r²SCAN gives V$_2$O$_5$ [Fdd2] a Fröhlich coupling α of the electrons of 2.67, a binding of the electrons' large polaron of 307.0 meV, a Fröhlich coupling α of the holes of 5.31, an electronic permittivity behind the polarons of 3.13, a static permittivity behind the polarons of 5.8 and a mean energy of the longitudinal polar phonons of 112 meV.